Simulation summary

Q: What does r2SCAN+D3(BJ)-ATM give for the (111) K2VBr6 surface (space group Fm-3m, cubic) (5.9 Å thick film)?
A: The total magnetic moment per atom is 0.11 Bohr magnetons per atom.

Q: What does r²SCAN give for TaFeAs (space group P-62m, hexagonal) (remark: doubtful: it relaxed to a cell whose proportions differ from the given one's by over 8%)?
A: The total magnetic moment per atom is 0.78 Bohr magnetons per atom.

Task: estimate the OFR2 result for NbV4Fe5 (space group P4/mmm, tetragonal).
Answer: total magnetic moment per atom 0.17 Bohr magnetons per atom

Task: estimate the HSE result for the (10-10) FeCo8Ni3 surface (space group P-31m, trigonal) (3.7 Å thick film).
Answer: total magnetic moment per atom 1.85 Bohr magnetons per atom